First-principles data

We ran PBEsol on Ir10NiAg (I4/mmm) and found that its bulk modulus is 329 GPa. When LaHgSi (P63/mmc) is calculated with PET-OMat-S (machine-learned potential), the bulk modulus is 72 GPa. When Hf2TiN (Immm) is calculated with PET-OMat-S (machine-learned potential), the bulk modulus is 141 GPa. We ran PET-OMAD-S (machine-learned potential) on Sb3Te2 (#166) (remark: doubtful: it relaxed to a cell whose proportions differ from the given one's by over 8%) and found that its bulk modulus is 44 GPa. We ran PET-OMat-S (machine-learned potential) on Pd5Mg (#65) and found that its bulk modulus is 138 GPa. We ran PBEsol on PdNi2Ge4 (#166) and found that its bulk modulus is 138 GPa. We ran PET-OMat-S (machine-learned potential) on In4N2PBi (#156) (remark: doubtful: the cell is unstable against strain in DFT) and found that its bulk modulus is 54 GPa. When Ca3SeO6 (#148) is calculated with PBEsol, the bulk modulus is 120 GPa. We ran PBEsol on ZnPtAl5 (#123) and found that its bulk modulus is 98 GPa. We ran PBEsol on W2Al2S3O5 (#1) and found that its bulk modulus is 136 GPa. When Li6Br2I3Cl (#1) is calculated with PBEsol, the bulk modulus is 19 GPa. When SrCaMn4P4 (#65) is calculated with MACE-MPA-0 (machine-learned potential) (remark: doubtful: it relaxed to a cell whose proportions differ from the given one's by over 8%), the bulk modulus is 82 GPa. When PbSi7C8 (#216) is calculated with GFN1-xTB (tight binding), the bulk modulus is 192 GPa. When LaAu4Ag2 (#139) is calculated with PET-MAD-S 1.6 (machine-learned potential), the bulk modulus is 94 GPa. We ran PBEsol on IrRh2Al3 (#123) and found that its bulk modulus is 224 GPa. We ran SevenNet-l3i5 (machine-learned potential) on LiMgAuSe2 (#49) and found that its bulk modulus is 25 GPa.